Simulation summary

With mBEEF, we obtain for BaCaPtAl in R3m a density of states within about 0.2 eV of the Fermi energy of 0.955 states/eV per atom and an average Fermi velocity of 3.363 10⁵ m/s. Calculations on Ga3Ti2Zn in R-3m with rev-vdW-DF2 yield a density of states within about 0.2 eV of the Fermi energy of 0.630 states/eV per atom. With r²SCAN, we obtain for AlCeGaZn2 in Imm2 a density of states within about 0.2 eV of the Fermi energy of 0.345 states/eV per atom, a degree of spin polarisation around E_F of 28.50 %, a Hill-averaged shear modulus G_H of 56.07 GPa, a polycrystalline Young's modulus (Hill) of 136.2 GPa, a largest local spin magnetic moment μ_spin of 0.936 μ_B and a Poisson's ratio (Voigt–Reuss–Hill average) of 0.215. Calculations on CuPt2Si in P4/mmm with r²SCAN yield a density of states within about 0.2 eV of the Fermi energy of 0.319 states/eV per atom, an average Fermi velocity of 6.789 10⁵ m/s, a ħω_p (directional average) of 6.250 eV, an intraband plasma energy for polarisation parallel to the basal plane of 5.902 eV, a ħω_p,c of 6.892 eV and a product of resistivity and electron mean free path, averaged over directions of 11.20 10⁻¹⁶ Ω m². Calculations on Cu3Pt2 in R-3m (-2.4% biaxial strain in the (0001) plane) with r²SCAN+D3(BJ) yield a density of states within about 0.2 eV of the Fermi energy of 0.324 states/eV per atom, a total energy per atom referenced to zero strain of 20.51 meV per atom and a mean biaxial stress (tension positive) of -11.37 GPa. Calculations on NbV3 in P4/mmm (on the lattice of V3W) with HSE06 yield a density of states within about 0.2 eV of the Fermi energy of 1.306 states/eV per atom and an average Fermi velocity of 4.565 10⁵ m/s. Calculations on Au2Si5Sr2Zn in Amm2 (+0.5% uniaxial strain along [100]) with mBEEF yield a density of states within about 0.2 eV of the Fermi energy of 0.360 states/eV per atom, a total energy per atom referenced to zero strain of 0.091 meV per atom and a uniaxial normal stress (compression negative) of 0.391 GPa. With LDA (VWN), we obtain for CdPtW in P4/nmm (-1.5% biaxial strain in the (001) plane) a density of states within about 0.2 eV of the Fermi energy of 0.426 states/eV per atom. With LDA (VWN), we obtain for Ga2MnNi3 in P-3m1 a density of states within about 0.2 eV of the Fermi energy of 0.608 states/eV per atom, a degree of spin polarisation around E_F of -26.68 % and a largest local spin magnetic moment μ_spin of 3.210 μ_B. With WC, we obtain for Ni3N in P6322 (+2.4% biaxial strain in the (10-10) plane, other dimensions held) a density of states within about 0.2 eV of the Fermi energy of 0.658 states/eV per atom. With r²SCAN+D3(BJ), we obtain for GaPSc2 in Cmcm a density of states within about 0.2 eV of the Fermi energy of 0.494 states/eV per atom. With SCAN+rVV10, we obtain for CdIrF6 in R-3 a density of states within about 0.2 eV of the Fermi energy of 0.599 states/eV per atom, a degree of spin polarisation around E_F of -99.90 % and a largest local spin magnetic moment μ_spin of 0.721 μ_B. Calculations on Cd2Ni3Si in R-3m (on the lattice of Mg2Ni3Si) with HSE06 yield a density of states within about 0.2 eV of the Fermi energy of 0.207 states/eV per atom. With r²SCAN+rVV10, we obtain for Cu2HgPbS4 in I-42m a density of states within about 0.2 eV of the Fermi energy of 0.232 states/eV per atom. With r²SCAN, we obtain for NbSi4VW2 in Pmm2 a density of states within about 0.2 eV of the Fermi energy of 0.494 states/eV per atom. Calculations on MoTa2W3 in Cmm2 with PBEsol yield a density of states within about 0.2 eV of the Fermi energy of 0.507 states/eV per atom, a Hill-averaged shear modulus G_H of 109.7 GPa, a polycrystalline Young's modulus (Hill) of 290.1 GPa, a ħω_p (directional average) of 6.493 eV, a product of resistivity and electron mean free path, averaged over directions of 9.382 10⁻¹⁶ Ω m² and a Poisson's ratio (Voigt–Reuss–Hill average) of 0.322. Calculations on InSnSb in P63mc with LDA (remark: doubtful) yield a density of states within about 0.2 eV of the Fermi energy of 0.414 states/eV per atom. With PBEsol, we obtain for CaLa2Zn in P4/mmm (-0.8% biaxial strain in the (100) plane) a density of states within about 0.2 eV of the Fermi energy of 1.109 states/eV per atom, an average Fermi velocity of 2.448 10⁵ m/s, a total energy per atom referenced to zero strain of 0.381 meV per atom and a mean biaxial stress (tension positive) of -0.299 GPa. Calculations on CaCo2SiGa in I4mm with PBEsol yield a density of states within about 0.2 eV of the Fermi energy of 0.555 states/eV per atom, a Hill-averaged shear modulus G_H of 58.89 GPa, a polycrystalline Young's modulus (Hill) of 149.2 GPa, an elastic constant C11 of 177.1 GPa, an elastic constant C12 of 77.44 GPa and an elastic constant C13 of 75.51 GPa. With PBEsol, we obtain for AsCMgSc2 in P4/mmm a density of states within about 0.2 eV of the Fermi energy of 0.391 states/eV per atom, a Hill-averaged shear modulus G_H of 75.72 GPa, a polycrystalline Young's modulus (Hill) of 182.1 GPa, an elastic constant C11 of 233.4 GPa, an elastic constant C12 of 42.56 GPa and an elastic constant C13 of 39.02 GPa. Calculations on Co3O5Sr2 in Immm with PBEsol+SOC yield a density of states within about 0.2 eV of the Fermi energy of 0.876 states/eV per atom, a largest local spin magnetic moment μ_spin of 2.211 μ_B and a maximum magnitude of the site-projected orbital moment of 0.168 μ_B. With PBEsol, we obtain for Al2NbTi2 in Amm2 a density of states within about 0.2 eV of the Fermi energy of 0.852 states/eV per atom, a ħω_p (directional average) of 2.944 eV and a product of resistivity and electron mean free path, averaged over directions of 15.87 10⁻¹⁶ Ω m². Calculations on PtPd in P63/mmc with LDA yield a density of states within about 0.2 eV of the Fermi energy of 1.819 states/eV per atom and an average Fermi velocity of 3.069 10⁵ m/s. With HSE06, we obtain for FePdPtTa in I-4m2 (+2% biaxial strain in the (001) plane) a density of states within about 0.2 eV of the Fermi energy of 0.418 states/eV per atom, a degree of spin polarisation around E_F of -19.03 %, a largest local spin magnetic moment μ_spin of 2.964 μ_B, a total energy per atom referenced to zero strain of 9.996 meV per atom and a mean biaxial stress (tension positive) of 4.979 GPa.